Q: What does optB86b-vdW give for a sheet of BiSbSeTe2 (R3m) (3 layers) (remark: doubtful)?
A: The electron affinity is 4.63 eV.